Calculated properties

Formula & Symmetry & Case & Functional & Average volume per atom [Å3/atom] \\
\hline
Ag$_{2}$La & P6/mmm & - & PET-OMat-S (machine-learned potential) & 24.9 \\
BrCd$_{2}$ClH$_{2}$O$_{2}$ & P3m1 & superlattice with 2/2 periodicity & PBEsol & 15.4 \\